First-principles data

melt-quenched amorphous aluminum strontium oxide (Al0.95Sr0.05O1.475) was studied in r2SCAN with HSE06's shift (remark: a learned potential made the glass), where its calculated optical gap E_opt from Tauc extrapolation equals 5.456 eV and its real part of the refractive index at 633 nm equals 1.683.